Calculated properties

Formula & Case & Method & Remark & Nuclear quadrupole coupling constant C_Q of ⁷¹Ga [MHz] \\
\hline
InGaZnO4 (amorphous, quench rate = 270 K/ps) & Ga atom (bonded to 4 O at 1.84 to 1.92 Å), melt-quench model no. 5, without defects & r2SCAN with semicore states & such values missed their lab check; a learned potential made the glass & 26.0 \\